First-principles data

We ran GW (G0W0@HSE06) on Rb2TlI3 (space group Immm) (+1.5% biaxial strain in the (001) plane, other dimensions held) and found that its calculated Eg (direct) is 5.590 eV.
When tetragonal GaMnTi (space group I4mm) is calculated with r²SCAN (remark: without LO-TO splitting), the highest Γ-point phonon frequency is 329 cm-1.